crystal	system	method	remark	log10 of the N tracer diffusion coefficient (or its upper bound) at 1200 K with 2% N vacancies, from MD with a universal interatomic potential [cm²/s]
ζ-Ti₄N₃	element: N, temperature: 1200, vacancies: 2	PET-MAD, by classical dynamics	an upper limit	-8.08